a dangling bond on twofold Hf-coordinated O with H added near the interface between amorphous HfO2 and a MoS2 monolayer (1.2 Å into the a-HfO2 from interface 1) was studied in HSE06+D3(BJ) (remark: one site in one model; a lower structure may be missing; not checked against measurements), where its binding energy (positive if bound) relative to interstitial H 5.4 Å into the amorphous HfO2 (Fermi level at the VBM of monolayer MoS2) equals 0.20 eV, its binding energy (positive if bound) relative to interstitial H 5.4 Å into the amorphous HfO2 (Fermi level at mid-gap of monolayer MoS2) equals 0.63 eV and its binding energy (positive if bound) relative to interstitial H 5.4 Å into the amorphous HfO2 (Fermi level at the CBM of monolayer MoS2) equals 0.63 eV.